Calculated properties

Calculations on the reaction Co(iPr-dad)2* → Co(iPr-dad)* + iPr-dad* on Al/Co-terminated CoAl(110) (iPr-dad: 1,4-diisopropyl-1,4-diazabutadiene) with rev-vdW-DF2 (remark: DFT didn't follow the whole path) yield a Co-N distance in the transition state (breaking bond) of 2.71 Å, a magnitude of the transition state's imaginary frequency (rigid slab) of 64 cm-1, a net Bader charge on the adsorbate in the transition state of -1.47 e and a zero-point correction to the forward barrier of -0.07 eV.
With rev-vdW-DF2, we obtain for the reaction Co(tmeda)* → Co* + tmeda* on Co(0001) (tmeda: tetramethylethylenediamine) a Co-N distance in the transition state (breaking bond) of 3.08 Å, a magnitude of the transition state's imaginary frequency (rigid slab) of 41 cm-1, a net Bader charge on the adsorbate in the transition state of 0.03 e and a zero-point correction to the forward barrier of -0.07 eV.